Relaxed structures from a DFT study of the gas-phase ligand exchange Sc(acac)3 + AlH3 → ScH(acac)2 + AlH2(acac); acac: acetylacetonate

They can include metastable forms and fragments. Learned potentials proposed many of the starting structures.

A free molecule (15 C, 21 H, 6 O and 1 Sc atoms, singlet), relaxed in ωB97X-D3(BJ):
43
pbc="F F F"
Sc 0.01 -0.003 0.034
C 2.45 -3.641 0.668
H 3.181 -3.172 1.345
H 2.893 -3.64 -0.34
H 2.263 -4.675 0.987
C 1.196 -2.8 0.649
O 1.346 -1.593 0.285
C -0.034 -3.371 1.022
H -0.051 -4.421 1.314
C -1.243 -2.651 1.047
C -2.519 -3.34 1.465
H -3.245 -3.27 0.64
H -2.949 -2.802 2.324
H -2.365 -4.394 1.731
O -1.353 -1.424 0.739
C 0.628 2.017 3.922
H 0.171 2.857 4.46
H 1.698 2.22 3.761
H 0.558 1.104 4.533
C -0.022 1.758 2.584
O 0.458 0.791 1.914
C -1.091 2.567 2.157
H -1.43 3.367 2.815
C -1.746 2.392 0.924
C -2.894 3.299 0.55
H -2.656 3.8 -0.401
H -3.789 2.683 0.378
H -3.108 4.053 1.32
O -1.441 1.505 0.068
C 2.933 2.334 -2.331
H 3.825 1.933 -1.826
H 2.7 3.302 -1.861
H 3.151 2.486 -3.397
C 1.779 1.388 -2.099
O 1.472 1.179 -0.885
C 1.122 0.806 -3.198
H 1.464 1.06 -4.201
C 0.046 -0.091 -3.066
C -0.607 -0.667 -4.3
H -0.548 -1.765 -4.253
H -1.674 -0.397 -4.293
H -0.144 -0.312 -5.23
O -0.439 -0.472 -1.955

A free molecule (10 C, 15 H, 4 O and 1 Sc atoms, singlet), relaxed in ωB97X-D3(BJ):
30
pbc="F F F"
Sc 0.233 -0.705 -0.632
C 2.889 2.678 -1.598
H 3.211 2.888 -0.567
H 3.661 2.039 -2.055
H 2.81 3.617 -2.16
C 1.591 1.913 -1.557
O 1.609 0.824 -0.896
C 0.457 2.41 -2.223
H 0.541 3.354 -2.76
C -0.777 1.736 -2.236
C -1.949 2.317 -2.986
H -1.713 3.279 -3.46
H -2.269 1.596 -3.754
H -2.791 2.443 -2.288
O -0.991 0.629 -1.642
C 1.85 -2.017 3.254
H 2.622 -2.657 2.799
H 2.333 -1.066 3.523
H 1.456 -2.502 4.157
C 0.78 -1.747 2.226
O 1.168 -1.165 1.161
C -0.549 -2.131 2.473
H -0.783 -2.621 3.418
C -1.588 -1.921 1.549
C -2.99 -2.373 1.87
H -3.667 -1.508 1.808
H -3.069 -2.834 2.864
H -3.312 -3.094 1.103
O -1.432 -1.356 0.418
H 0.669 -2.025 -1.812

An intermediate (1 Al, 15 C, 24 H, 6 O and 1 Sc atoms, singlet), relaxed in ωB97X-D3(BJ):
47
pbc="F F F"
Sc 0.261 0.083 -0.033
C 2.009 -3.763 1.47
H 2.432 -3.333 2.391
H 2.809 -3.767 0.715
H 1.675 -4.79 1.669
C 0.893 -2.864 0.997
O 1.216 -1.713 0.629
C -0.448 -3.36 1.007
H -0.613 -4.39 1.323
C -1.55 -2.601 0.678
C -2.941 -3.158 0.757
H -3.436 -3.042 -0.22
H -3.521 -2.572 1.489
H -2.947 -4.215 1.052
O -1.461 -1.359 0.288
C -0.902 1.254 4.039
H -1.085 2.195 4.574
H -0.184 0.636 4.598
H -1.844 0.687 3.968
C -0.388 1.47 2.638
O -0.019 0.421 2.016
C -0.342 2.766 2.098
H -0.661 3.6 2.722
C 0.155 3.044 0.811
C 0.251 4.473 0.334
H 1.289 4.679 0.029
H -0.382 4.588 -0.559
H -0.06 5.197 1.099
O 0.546 2.16 -0.012
C 3.882 0.959 -2.368
H 4.526 0.131 -2.037
H 4.12 1.83 -1.737
H 4.096 1.199 -3.418
C 2.439 0.581 -2.138
O 2.137 0.236 -0.959
C 1.526 0.611 -3.215
H 1.89 0.916 -4.196
C 0.196 0.186 -3.096
C -0.701 0.141 -4.308
H -1.061 -0.89 -4.446
H -1.584 0.769 -4.117
H -0.196 0.48 -5.222
O -0.338 -0.2 -2.004
Al -2.794 -0.049 0.185
H -1.671 1.082 -0.093
H -3.769 -0.358 -1.041
H -3.449 0.051 1.644

The reactants' complex (1 Al, 15 C, 24 H, 6 O and 1 Sc atoms, singlet), relaxed in ωB97X-D3(BJ):
47
pbc="F F F"
Sc 0.387 -0.462 0.013
C 3.785 -2.455 1.944
H 3.819 -1.733 2.775
H 4.564 -2.159 1.224
H 3.998 -3.463 2.323
C 2.44 -2.36 1.271
O 2.133 -1.21 0.808
C 1.616 -3.493 1.18
H 1.962 -4.426 1.623
C 0.385 -3.49 0.495
C -0.441 -4.745 0.396
H -0.598 -4.984 -0.667
H -1.431 -4.54 0.831
H 0.023 -5.6 0.905
O -0.097 -2.462 -0.077
C -1.508 1.313 3.529
H -1.648 2.324 3.93
H -1.032 0.669 4.284
H -2.487 0.874 3.284
C -0.674 1.299 2.278
O -0.391 0.146 1.81
C -0.243 2.502 1.69
H -0.544 3.44 2.155
C 0.632 2.549 0.59
C 1.123 3.88 0.077
H 2.223 3.892 0.112
H 0.829 3.976 -0.981
H 0.726 4.73 0.648
O 1.066 1.526 -0.03
C 1.521 0.463 -4.118
H 1.644 -0.552 -4.525
H 2.515 0.806 -3.79
H 1.14 1.135 -4.897
C 0.623 0.397 -2.909
O 0.929 -0.44 -2.022
C -0.503 1.267 -2.826
H -0.629 2.005 -3.618
C -1.502 1.187 -1.873
C -2.677 2.115 -1.927
H -3.598 1.527 -2.065
H -2.77 2.63 -0.958
H -2.58 2.847 -2.738
O -1.495 0.311 -0.895
Al -3.097 -0.239 0.064
H -2.551 -1.505 0.865
H -4.122 -0.541 -1.138
H -3.466 1.05 0.953
